First-principles data

| Crystal | System | Theory | Remark | E_bind (Fermi energy at the conduction band edge, > 0 is attractive) [eV] |
|---|---|---|---|---|
| baddeleyite-type hafnium dioxide | titanium–lithium defect pair (Ti_{Hf}–Li_{i}) | HSE06 | some electrons of Li_i(-1) may be the host's own | 0.66 |